Computed values

Compound & Case & Theory & Remark & Log10 of the binding constant at 25 °C \\
\hline
H$_{2}$O/F⁻ ligand exchange in water ([YF$_{5}$(H$_{2}$O)]²⁻ → [YF$_{6}$]³⁻) & - & r2SCAN-D4/SMD//B3LYP-D4 with no outer waters & the same calculation in ωB97M-V/SMD missed its lab check; the method's mean absolute error on like measurements is 8.8 log units & 8.3 \\
the aqueous equilibrium [In(H2O)6]³⁺ + HO2⁻ ⇌ [In(HO2)(H2O)5]²⁺ + H2O & ligand, in any protonation state: peroxide & ωB97M-V/SMD//B3LYP-D4 with 12 explicit outer waters plus a DLPNO-CCSD(T) correction found without them & the same calculation in ωB97M-V/SMD missed its lab check; the method's mean absolute error on like measurements is 2.3 log units & 8.7 \\